formula & space group & observed & method & remark & result \\
\hline
Mn2Ni2Ga & No. 139 & - & r2SCAN+rVV10 & - & largest atomic moment 3.57 μB; magnetisation 0.00 T; size of the spin polarisation at Fermi level 0.0 %; lead of parallel spins over the best other order -286 meV per magnetic atom \\
K2MnO3 & No. 63 & - & r2SCAN+rVV10 & - & largest atomic moment 2.43 μB; magnetisation 0.00 T; lead of parallel spins over the best other order -145.8 meV per magnetic atom \\
La2AlGe2 & No. 63 & - & DFT-r2SCAN & the magnetic order is undecided & largest atomic moment 0.20 μB; magnetisation 0.06 T; size of the spin polarisation at Fermi level 11 %; lead of parallel spins over the best other order 3 meV per magnetic atom \\
Na2FeRuO6 & No. 146 & - & DFT-r2SCAN & - & largest atomic moment 2.17 μB; magnetisation 0.00 T \\
FeThI5Br & P1 & - & r2SCAN+U & the magnetic order is undecided & largest atomic moment 3.61 μB; magnetisation 0.00 T; lead of parallel spins over the best other order 0.0 meV per magnetic atom \\
MnCr2Se4 & No. 12 & - & DFT-r2SCAN & - & largest atomic moment 4.30 μB; magnetisation 0.00 T; lead of parallel spins over the best other order -8 meV per magnetic atom \\
Na2RhTeO6 & No. 146 & - & DFT-r2SCAN & the magnetic order is undecided & largest atomic moment 0.51 μB; magnetisation 0.09 T; lead of parallel spins over the best other order 0.0 meV per magnetic atom \\
Cs3FeF5 & No. 123 & - & r2SCAN+U & - & largest atomic moment 3.44 μB; magnetisation 0.00 T; lead of parallel spins over the best other order -22 meV per magnetic atom \\
LiEuYF6 & No. 149 & - & DFT-r2SCAN & the magnetic order is undecided & largest atomic moment 6.77 μB; magnetisation 0.59 T; lead of parallel spins over the best other order 0.0 meV per magnetic atom \\
CoMnFe2O6 & No. 146 & - & DFT-HSE06 & - & largest atomic moment 3.94 μB; magnetisation 0.00 T; lead of parallel spins over the best other order -111 meV per magnetic atom \\
Ca2CuO3 & No. 47 & Ca2CuO3 (phase not stated): ordered moment 0.09 μB (for Cu, very low temperature) & DFT-r2SCAN & - & largest atomic moment 0.48 μB; magnetisation 0.00 T; lead of parallel spins over the best other order -85 meV per magnetic atom \\
MnCr2O5 & No. 15 & - & r2SCAN+U & - & largest atomic moment 2.56 μB; magnetisation 0.00 T; lead of parallel spins over the best other order -8.7 meV per magnetic atom \\
Cs2CoO3 & No. 63 & - & r2SCAN+U & - & largest atomic moment 2.15 μB; magnetisation 0.00 T; lead of parallel spins over the best other order -28.9 meV per magnetic atom \\
Ag2FeGeSe4 & Pmn21 & - & DFT-r2SCAN & - & largest atomic moment 3.31 μB; magnetisation 0.00 T; lead of parallel spins over the best other order -8 meV per magnetic atom \\
beta-Ni2As2O7 & No. 12 & - & r2SCAN+U & - & largest atomic moment 1.73 μB; magnetisation 0.00 T; lead of parallel spins over the best other order -13 meV per magnetic atom \\
alpha-Co2SiO4 & - & ordered moment 3.35 μB (single crystal, for Co, Co2 site (4c), neutron diffraction) & r2SCAN+U & - & largest atomic moment 2.62 μB; magnetisation 0.00 T; lead of parallel spins over the best other order -11 meV per magnetic atom \\